| Crystal | Case | Functional | Remark | ¹⁷O QCC (C_Q) [MHz] |
|---|---|---|---|---|
| low-density amorphous structure of InGaZnO4 at 5.24 grams per cubic centimetre | O atom (bonded to 1 In, 1 Ga and 1 Zn at 1.82 to 2.05 Å), quenched, defect-free, sample ID 7 | HSE06 on r²SCAN geometries | such values missed their lab check; a learned potential made the glass | 5.08 |